Computed values

formula & symmetry & functional & calculated GLLB-SC direct–fundamental gap difference [eV] \\
\hline
zircon-type ZrSiO4 & - & GLLB-SC & 0.29 \\
Ag2MgGeSe4 & I-4 & GLLB-SC & 0.00 \\